{"formula": "scandium(III) selenide", "sg": "C2/m", "xc": "HSE06+D3", "heat of formation [eV atom⁻¹]": -1.99}
{"formula": "ScHf3Ni2", "sg": "Fmm2", "xc": "r2SCAN", "crystallographic density D_x [g/cm³]": 10.81, "formation energy ΔE_cp relative to the most competing phases [meV/atom]": 81, "crystal binding energy relative to isolated atoms [eV atom⁻¹]": 5.67, "total density of states (TDOS) at E_F [per eV per atom]": 1.01}
{"formula": "ThAl2Ge2", "sg": "P-3m1", "xc": "r²SCAN with the coupling to phonons", "electronic heat capacity coefficient γ_el (r2SCAN functional) [mJ/(mol K²)]": 8.44}
{"formula": "KSr2Ca2Ta3S12", "sg": "I-42d", "xc": "r2SCAN", "V/N [Å3/atom]": 29.0}
{"formula": "CaIn3", "sg": "Pm-3m", "xc": "r2SCAN", "heat of formation [eV atom⁻¹]": -0.41}
{"formula": "Na2Be3Al2F14", "sg": "P1", "xc": "r²SCAN, of the electrons alone, at long wavelengths", "Δn": 0.011, "refractive index": 1.310}
{"formula": "K4OCl2", "sg": "I4/mmm", "xc": "r2SCAN", "crystallographic density D_x [g/cm³]": 1.96, "formation energy ΔE_cp relative to the most competing phases [meV/atom]": 26}
{"formula": "Y2O2Te", "sg": "I4/mmm", "xc": "G0W0 with spin-orbit coupling", "calculated E_gap [eV]": 2.23}